Calculated properties

RbSrVS4 [P21/m] by r2SCAN+rVV10 → stiffness coefficient c44 10.4 GPa, stiffness coefficient c55 12.9 GPa, stiffness coefficient c66 4.2 GPa, stiffness coefficient c15 -12.2 GPa, stiffness coefficient c25 -0.3 GPa, stiffness coefficient c35 1.5 GPa
Cu3Au4Al2 [C2/m] by DFT (r2SCAN) → stiffness coefficient c11 200 GPa, stiffness coefficient c12 143 GPa, stiffness coefficient c13 117 GPa, stiffness coefficient c22 199 GPa, stiffness coefficient c23 121 GPa, stiffness coefficient c33 218 GPa
orthorhombic Ga₂GeNa₂S₆ [Fdd2] by DFT (r2SCAN) → stiffness coefficient c44 2.7 GPa, stiffness coefficient c55 17.3 GPa, stiffness coefficient c66 12.3 GPa
triclinic BLaN₂ [P-1] by DFT (r2SCAN) → stiffness coefficient c45 16.4 GPa, stiffness coefficient c46 -1.5 GPa, stiffness coefficient c56 -0.5 GPa
monoclinic C₁₀H₁₆ClNO [P2₁] by r2SCAN+rVV10 → stiffness coefficient c46 0.6 GPa
orthorhombic BaGe₂Pt₅ [Immm] by DFT (r2SCAN) → stiffness coefficient c44 41.3 GPa, stiffness coefficient c55 74.6 GPa, stiffness coefficient c66 49.7 GPa
monoclinic Mg₂NiSn₂ [C2/m] by DFT (r2SCAN) → stiffness coefficient c11 110 GPa, stiffness coefficient c12 38.8 GPa, stiffness coefficient c13 51.4 GPa, stiffness coefficient c22 87.4 GPa, stiffness coefficient c23 49.1 GPa, stiffness coefficient c33 61.6 GPa
hexagonal C₂InNb₄P [P-6m2] by DFT (r2SCAN) → stiffness coefficient c11 316 GPa, stiffness coefficient c12 84.5 GPa, stiffness coefficient c13 147 GPa, stiffness coefficient c33 304 GPa, stiffness coefficient c44 133 GPa
monoclinic GaRu₂Zn₆ [C2/m] by DFT (r2SCAN) → stiffness coefficient c46 4.2 GPa
RbLu(SO4)2 [P2/c] by DFT (r2SCAN) → stiffness coefficient c11 63.4 GPa, stiffness coefficient c12 30.9 GPa, stiffness coefficient c13 13.0 GPa, stiffness coefficient c22 98.5 GPa, stiffness coefficient c23 22.7 GPa, stiffness coefficient c33 65.4 GPa
BiScO3 [Pnma] by DFT (r2SCAN) → stiffness coefficient c11 259 GPa, stiffness coefficient c12 109 GPa, stiffness coefficient c13 115 GPa, stiffness coefficient c22 251 GPa, stiffness coefficient c23 113 GPa, stiffness coefficient c33 257 GPa
Ca2Au2InAl3 [Cm] by DFT (r2SCAN) → stiffness coefficient c46 0.7 GPa